First-principles data

Calculations on LaInF6 [Fm-3m] (+1% biaxial strain in the (001) plane) with vdW-DF3-opt1 (remark: without LO-TO splitting) yield a maximum zone-center phonon frequency (no LO-TO splitting) of 566 1/cm.

In the lab, Ag3O (P-31m) shows a = 5.32, c = 4.95 Å. Calculations on Ag₃O [P-31m, no. 162] with DFT (r2SCAN) yield a lattice constant a of 5.324 Å, a cell length c of 4.969 Å, a crystallographic density Dx of 9.247 g/cm³, a mean nearest-neighbour (NN) spacing of 2.302 Å and an average nearest-neighbor distance around Ag (CN = 2) of 2.302 Å.

Calculations on HfTaPt10 [C2/m] (-1% biaxial strain in the (001) plane) with DFT-PBEsol yield a D(E) averaged from about 0.4 eV below to about 0.4 eV above EF of 0.734 states/eV per atom and a ⟨σ∥⟩ (tension positive) of -3.331 GPa.

With DFT (r2SCAN), we obtain for SnAg₂MgSe₄ [P-42m, no. 111] a calculated minimum direct band gap of 0.396 eV.

With HSE03, we obtain for Al₂InP₂As [I-4m2, no. 119] a mean atomic volume of 23 Å³/atom.

With DFT (LDA), we obtain for KAgZrF6 [P312] a mean atomic volume of 17 Å³/atom.

Calculations on Al₈NiZr₂ [P4/mmm, no. 123] with DFT-PBEsol (remark: without LO-TO splitting) yield a maximum zone-center phonon frequency (no LO-TO splitting) of 377 1/cm.

With DFT (r2SCAN), we obtain for Au₂YSi₂ [I4/mmm, no. 139] a mean atomic volume of 18 Å³/atom.